First-principles data

HSE06 ΔSCF on r2SCAN geometries gives a Ga atom (neighbours O at 1.82, 1.84 and 1.88 Å; H at 1.73 Å; nearest metal Zn at 2.96 Å; 1.7 Å from the defect) at an O vacancy holding one H (charge +1; as H on metal; the missing O was bonded to 2 Ga and 1 Zn; nearest metals Ga at 1.7 Å, Ga at 1.9 Å, Zn at 2.3 Å, Ga at 3.6 Å and In at 3.8 Å) in low-density a-InGaZnO₄ (ρ = 4.75 g/cm³) (remark: not checked against measurements; a learned potential made the glass; without the cell's charged background, about 0.2 eV higher per unit of positive charge) a Ga 2p binding energy relative to the average for gallium in the defect-free film of 0.61 eV.